Computed values

At the PBEsol on r2SCAN+rVV10 geometries level, a ferroelectric Pca2_1 Hf₀.₅Zr₀.₅O₂(001) film sandwiched between W(110) electrodes under short-circuit conditions (8 cation planes thick, ordered alloy, bcc W strained to fit the film, abrupt single-domain model, polarization counted from cubic fluorite, with 1 O removed for each outermost cation at its top interface, polarized toward the top interface) (remark: not checked against measurements) shows a ΔΦBn (top interface, vs. stoichiometric interface) of -1.23 eV.